BaCa₃Ge₈ (space group R32), -4.5% uniaxial strain parallel to [0001] | PET-MAD-S 1.6 (machine-learned potential) | strain energy per atom: 11.08 meV atom⁻¹ | axial stress under uniaxial loading (tensile positive): -3.382 GPa
Tl₂PdHgCl₆ (space group C2/m), +4.5% [001]/[010] shear strain | PET-MAD-S 1.6 (machine-learned potential) | strain energy per atom: 1.298 meV atom⁻¹ | shear stress τ: 0.309 GPa
zinc-blende beryllium sulfide, -1% uniaxial strain parallel to [001] | GGA-PBEsol | strain energy per atom: 0.588 meV atom⁻¹ | axial stress under uniaxial loading (tensile positive): -1.201 GPa
In3GaAs3Sb (space group Pm), -1.5% uniaxial strain along [001] | PET-OMat-S (machine-learned potential) | strain energy per atom: 1.388 meV atom⁻¹ | axial stress under uniaxial loading (tensile positive): -0.987 GPa
HP3-silicon disulfide, -0.5% uniaxial strain parallel to [100] | GGA-PBEsol | strain energy per atom: 0.056 meV atom⁻¹ | axial stress under uniaxial loading (tensile positive): -0.159 GPa
MoN₂F₄ (space group P1̄), uniaxial ε_[100] = +1.6%, ε_⊥ = 0 | r²SCAN+rVV10 (remark: doubtful: a control may not isolate what it is meant to, or may not be quite as described) | strain energy per atom: 1.712 meV atom⁻¹ | axial stress under uniaxial loading (tensile positive): 2.205 GPa
AgAlS2 (space group R-3m), +1% biaxial strain in the (0001) plane | rev-vdW-DF2 | strain energy per atom: 1.523 meV atom⁻¹ | average of the two in-plane principal stresses (tension taken as positive): 1.317 GPa
O1-nickel dioxide (space group P3̄m1), uniaxial ε_[11̄00] = +1.6%, ε_⊥ = 0 | vdW-DF2 (remark: doubtful: it relaxed to a cell whose proportions differ from the given one's by over 8%) | strain energy per atom: 2.315 meV atom⁻¹ | axial stress under uniaxial loading (tensile positive): 4.688 GPa
Ga3AlSb4 (space group Amm2), -1.2% uniaxial strain along [001] | DFT-LDA | strain energy per atom: 0.788 meV atom⁻¹ | axial stress under uniaxial loading (tensile positive): -0.744 GPa
rock-salt zinc oxide, +5.4% [110]/[001] shear strain | r2SCAN meta-GGA | strain energy per atom: 8.209 meV atom⁻¹ | shear stress τ: 5.051 GPa
β-lithium antimonide, +2.4% [110]/[001] shear strain | r²SCAN+D3(BJ) | strain energy per atom: 1.696 meV atom⁻¹ | shear stress τ: 1.338 GPa
MgHg₅Se₄Te₂ (space group P3m1), biaxially strained by +2% in the (0001) plane | PET-MAD-S 1.6 (machine-learned potential) | strain energy per atom: 5.560 meV atom⁻¹ | average of the two in-plane principal stresses (tension taken as positive): 1.425 GPa
Mg5ZnS2Te4 (space group P3m1), -1.2% biaxial strain in the (0001) plane | r2SCAN meta-GGA | strain energy per atom: 2.223 meV atom⁻¹ | average of the two in-plane principal stresses (tension taken as positive): -1.039 GPa
zinc-blende GaN (space group F-43m), -1.5% uniaxial strain along [111] | WC | strain energy per atom: 2.991 meV atom⁻¹ | axial stress under uniaxial loading (tensile positive): -5.225 GPa
orthorhombic CsPbBr3 (space group Pnma), +1.6% uniaxial strain along [001], other dimensions held | DFT-LDA | strain energy per atom: 0.912 meV atom⁻¹ | axial stress under uniaxial loading (tensile positive): 0.516 GPa
α-PbO2-type SnO2 (space group Pbcn), +1.8% shear strain between [010] and [100] | GGA-PBEsol | strain energy per atom: 1.383 meV atom⁻¹ | shear stress τ: 2.063 GPa
cooperite (platinum(II) sulfide), +1% uniaxial strain parallel to [100] | GGA-PBEsol | strain energy per atom: 0.867 meV atom⁻¹ | axial stress under uniaxial loading (tensile positive): 1.521 GPa
L10 AuCu, -1.6% uniaxial strain parallel to [001] | EAM (force field) | strain energy per atom: 0.252 meV atom⁻¹ | axial stress under uniaxial loading (tensile positive): -0.322 GPa
CoB (space group Pnma), +4.5% shear strain between [001] and [010] | HISS | strain energy per atom: 12.10 meV atom⁻¹ | shear stress τ: 11.80 GPa
α-beryllium oxide, -2.25% uniaxial strain parallel to [0001] | GGA-PBEsol | strain energy per atom: 5.100 meV atom⁻¹ | axial stress under uniaxial loading (tensile positive): -10.17 GPa
Zn₂Sn₂As₃Sb (space group C2), biaxially strained by -1.6% in the (001) plane | GGA-PBEsol | strain energy per atom: 4.200 meV atom⁻¹ | average of the two in-plane principal stresses (tension taken as positive): -1.616 GPa
Al₃AsSb₂ (space group P3m1), -2.4% biaxial (0001) strain at constant perpendicular cell length | r2SCAN meta-GGA | strain energy per atom: 15.46 meV atom⁻¹ | average of the two in-plane principal stresses (tension taken as positive): -3.975 GPa
M-type lutetium tantalate (space group C2/c), -1.5% uniaxial strain parallel to [001] | optPBE-vdW | strain energy per atom: 2.415 meV atom⁻¹ | axial stress under uniaxial loading (tensile positive): -4.024 GPa
ScGaAl₂N₄ (space group Pmm2), biaxially strained by +1% in the (001) plane | GGA-PBEsol | strain energy per atom: 1.393 meV atom⁻¹ | average of the two in-plane principal stresses (tension taken as positive): 1.894 GPa